Calculated properties

With DFT (r2SCAN), we obtain for AgPtLa2Mg4(110) surface (No. 38) (slab thickness = 9.7 Å) a mean nearest-neighbour (NN) spacing of 2.794 Å, a geometric slab thickness excluding atomic radii of 9.310 Å and a min. internuclear distance of 2.566 Å.

With DFT-PBEsol, we obtain for Zr substituting for Ti in Ti2Co3Si (P63/mmc) (1 in 12) a density of electronic states g(E) within roughly 0.4 eV on either side of the Fermi level of 1.053 states/eV per atom.

With DFT (r2SCAN), we obtain for the (11-20) surface of Y2Ga2Se (R-3m) (6.1 Å film) a vacuum work function of 3.7 eV.

With DFT (r2SCAN), we obtain for a neutral Vac_Sr center in Ag9Mg2Sr (No. 166) (supercell size: 48 atoms, reference: pure elements) a defect formation energy of 2.5 eV.

With r2SCAN+SOC, we obtain for GaIn8Pt3 (No. 221) a density of electronic states g(E) within roughly 0.4 eV on either side of the Fermi level of 0.319 states/eV per atom.

With DFT (r2SCAN), we obtain for GaCoRuV(110) surface (No. 216) (slab thickness = 8.2 Å) (remark: doubtful) a density of electronic states g(E) within roughly 0.2 eV on either side of the Fermi level of 0.572 states/eV per atom, a spin polarization near the Fermi level of 5.16 % and a highest spin magnetic moment among all atomic sites of 1.320 Bohr magnetons.

With PET-MAD-S 1.6 (machine-learned potential), we obtain for SnCu4Be2GeS8 (No. 5) a ΔE_f of -0.6 eV atom⁻¹.

With GW (G0W0 from r2SCAN), we obtain for AgNCO (No. 11) a computed maximum gap around the Fermi energy of 3.740 eV and a computed occupied-unoccupied gap of 3.740 eV.